Computed values

Calculations on a monoclinic K2CaSn2S4(100) slab (C2/m, monoclinic) (19.5 Å thick layer) with DFT-HSE06 yield a surface energy of 0.25 J/m².
With DFT-r2SCAN, we obtain for a rhombohedral VTlF2(11-20) slab (R-3m, rhombohedral) (6.5 Å thick layer) a surface energy of 0.68 J/m².
Calculations on a hexagonal Y3Rh2Au3(10-10) slab (P-62m, hexagonal) (18.5 Å thick layer) with MACE-MPA-0 (machine-learned potential) yield a surface energy of 1.33 J/m².
With PET-OMat-S (machine-learned potential), we obtain for the (10-10) surface of Ti2Al (P63/mmc) (7.8 Å film) a surface energy of 2.11 J/m².
With r2SCAN+rVV10, we obtain for a monoclinic Ti7Mn2(001) slab (C2/m, monoclinic) (17.9 Å thick layer) a surface energy of 2.18 J/m².
With DFT-HSE06, we obtain for an orthorhombic ZnO(100) slab (Pnma, orthorhombic) (19.8 Å thick layer) a surface energy of 0.74 J/m².
Calculations on the (100) surface of Zr2Zn3 (Fdd2) (6.9 Å film) with DFT-r2SCAN yield a surface energy of 1.80 J/m².
With DFT-HSE06, we obtain for a tetragonal ordered CdS0.2Se0.8(100) slab (I-4m2, tetragonal) (4.3 Å thick layer) a surface energy of 0.26 J/m².
Calculations on an orthorhombic Fe3Ni2(100) slab (Pmna, orthorhombic) (8.0 Å thick layer) with DFT (LDA) (remark: doubtful: it includes the strain energy of another functional's geometry) yield a surface energy of 3.00 J/m².
With DFT-PBEsol, we obtain for a hexagonal Ti4GaC2S(11-20) slab (P-6m2, hexagonal) (4.7 Å thick layer) a surface energy of 2.56 J/m².
Calculations on a monoclinic Ca3HfZr2N6(100) slab (C2/m, monoclinic) (21.1 Å thick layer) with DFT-HSE06 yield a surface energy of 1.00 J/m².
With DFT-PBEsol, we obtain for an orthorhombic TaCuGe(001) slab (Pnma, orthorhombic) (7.4 Å thick layer) a surface energy of 2.18 J/m².
With DFT-PBEsol, we obtain for a tetragonal CoNi2Al2(001) slab (I4/mmm, tetragonal) (21.5 Å thick layer) a surface energy of 2.55 J/m².
With WC, we obtain for a rutile VO2(101) slab (9.5 Å thick layer) (remark: doubtful: it includes the strain energy of another functional's geometry) a surface energy of 1.12 J/m².
With DFT-r2SCAN, we obtain for a tetragonal FrAuI2Cl(100) slab (I4/mmm, tetragonal) (4.1 Å thick layer) a surface energy of 0.15 J/m².
With DFT-HSE06, we obtain for a monoclinic Pb4SnS2Se3(010) slab (Cm, monoclinic) (4.2 Å thick layer) a surface energy of 0.14 J/m².